Simulation summary

An O-on-P substitution (O(P)) in Sr₃P₁₄ [P2₁/c] (Wyckoff position 4e at (0.25, 0.0, 0.68)) was studied in r²SCAN with HSE06 band edges, where its no-phonon line energy for hole trapping by the defect in charge state 0 equals 1.53 eV, its E_rel (h⁺ capture at q = 0) equals 1.01 eV, its average phonon energy for hole capture in charge state 0 equals 15 meV, its lower bound on the HR factor for hole capture at charge 0 equals 66.7 and its classical barrier ΔEb for non-radiative hole capture in the 0 charge state equals 0.07 eV.
Within DFT (r2SCAN), the CaBa₂F₆ (110) surface [Immm] (F-terminated, with 2 F beneath, from the bulk band edges) is found to have an IP of 7.76 eV.
H at an interstitial site (Hᵢ) in orthorhombic AgCsCl₂ was studied in DD-RSH-CAM, where its ε(1+/1-) − Ev equals 3.44 eV and its Ec − ε(1+/1-) equals 2.31 eV.
SnCdSCl₂ [Cmcm] was studied in r²SCAN+rVV10, where its distance between the nearest cadmium and sulfur atoms equals 2.55 Å, its distance between the nearest tin and sulfur atoms equals 2.65 Å and its distance between the nearest cadmium and chlorine atoms equals 2.72 Å.